Simulation summary

NS2O in #2, P = 6 GPa by rVV10 → lowest optical phonon at the zone centre (negative if imaginary) 46.69 cm⁻¹
CrAg3Se4 in #215 by PBEsol → lowest optical phonon at the zone centre (negative if imaginary) 33.06 cm⁻¹
tricopper silicide in #221 by PBEsol → lowest optical phonon at the zone centre (negative if imaginary) 143.6 cm⁻¹
PtNiSe4 in P2/m, on the lattice of PtNiS4 by HSE06+D3(BJ) → lowest optical phonon at the zone centre (negative if imaginary) 88.16 cm⁻¹